Calculated properties

HfTa₂Pt₂S₁₀ (C2/m, #12), biaxially strained by -0.75% in the (100) plane by r2SCAN+D3(BJ) -> N(E) within ~0.4 eV of EF 0.282 states/eV per atom, strain energy 0.892 meV/atom, mean in-plane normal stress in the tension-positive convention -0.996 GPa